- vacancy-compensated Ca-doped ZrO2 (monoclinic, P21/c) with 3.12% Ca on cation sites and 1.56% vacancies on O sites, film constrained in plane to the (111) net of the polar phase, biaxially strained by +3%, own lowest-energy orientation, alloy modeled by one Zr31CaO63 SQS: r²SCAN+rVV10 mean Born effective charge of Ca 2.59 e, mean Born effective charge of Zr 5.28 e, mean Born effective charge of O -2.64 e
- gas-phase reaction HfCpCl3 + C6H5OH → Hf(OC6H5)Cl3 + CpH, second reactant: a molecular model of a phenolic hydroxyl; surface modeled: an oxidised carbon mask, or a resist: transition-state theory with Eckart tunneling on r²SCAN-D4//ωB97X-D3(BJ) (remark: not checked against measurements) log10 of the rate constant in cm³ molecule⁻¹ s⁻¹ (100 °C, high-pressure limit) -24.0, log10 of the rate constant in cm³ molecule⁻¹ s⁻¹ (200 °C, high-pressure limit) -22.4, log10 of the rate constant in cm³ molecule⁻¹ s⁻¹ (300 °C, high-pressure limit) -21.3, log10 of the rate constant in cm³ molecule⁻¹ s⁻¹ (400 °C, high-pressure limit) -20.5
- the reaction H2O* + O* → 2 OH* on Ni(111): RPBE//rev-vdW-DF2 (remark: a lower minimum lies just before the saddle) activation barrier from the separately adsorbed reactants 0.45 eV
- reaction Ru(Cp)* + H* → Ru* + CpH* on Ru(10-15): harmonic transition-state theory on r²SCAN+rVV10//rev-vdW-DF2 (remark: the same calculation in rev-vdW-DF2 missed its lab check on barriers; the saddle is only one stage's, and another may be higher; the barrier may be far too high, as the path may not begin at the reactant's lowest pose; DFT didn't follow the whole path) log10 of the forward rate constant in s⁻¹ (200 °C, per site at unit coverages) -5.2, log10 of the forward rate constant in s⁻¹ (300 °C, per site at unit coverages) -2.0, log10 of the forward rate constant in s⁻¹ (400 °C, per site at unit coverages) 0.2, log10 of the backward rate constant in s⁻¹ (300 °C, per site at unit coverages) 6.7